DFT results

Ru-Rh-Ni-Al compound Ru2RhNi2Al5 [P4mm]
functional: hybrid DFT (HSE06)
mean density of states in a window of roughly ±0.2 eV centred on E_F: 0.254 states/eV per atom